Mn3CoAl4 (P4/mmm)
functional: r2SCAN
shear modulus: 88.2 GPa
Young's modulus: 205 GPa
Poisson ratio: 0.16
density: 5.21 g/cm³
hydrostatic bulk modulus: 99.8 GPa
universal anisotropy index: 1.3

Sc3HfCo8 (R3m)
functional: r2SCAN
shear modulus: 31.7 GPa
Young's modulus: 88.4 GPa
Poisson ratio: 0.40
density: 7.98 g/cm³
hydrostatic bulk modulus: 143 GPa
universal anisotropy index: 3.9